First-principles data

PBEsol gives BaAu2GeS2Se2 (P21212) a volume of 25.5 Å³/atom.

vdW-DF-cx predicts that Zr2HfS2Se4 (P3m1, No. 156) (on the lattice of Zr2TiS2Se4) has a computed minimum direct band gap of 0.956 eV.

SCAN+rVV10 predicts that BiGaTeO6 (P312, No. 149) has a reciprocal of the direction-averaged inverse hole effective mass of 0.607 mₑ.

TPSS predicts that BaSn (R-3m, No. 166) has a computed E_gap of 0.00 eV.

OFR2 predicts that TaIr3 (I4/mmm, No. 139) has a DOS within ~0.2 eV of E_F of 0.547 states/eV per atom and a total energy with respect to the Pm-3m structure of 73.35 meV atom⁻¹.

PET-OMat-S (machine-learned potential) gives Zr4Pt7Ge6 (Im-3m, No. 229) a bulk modulus B_0 of 152 GPa.

LDA predicts that Ca2Pd6B (Fm-3m, No. 225) (remark: doubtful: it includes the strain energy of another functional's geometry) has a ΔE_f of -0.74 eV per atom.

MACE-MPA-0 (machine-learned potential) predicts that Pd2AgGe (P4/mmm, No. 123) has a lowest optical phonon frequency at Γ (imaginary shown as negative) of 62.25 1/cm.